Simulation summary

vacuum-separated Hf₀.₅Zr₀.₅O₂ (1̄11) slab containing 5 cation layers and constructed from the monoclinic structure (space group P21/c), alternating Hf and Zr planes, 4 O replaced by NH per 44 Å² cell on each surface
functional: r²SCAN+rVV10
remark: not checked against measurements
separation of cation layers 1 and 2 (layer 1 outermost, mean of the two faces): 3.127 Å
separation of cation layers 2 and 3 (layer 1 outermost, mean of the two faces): 3.158 Å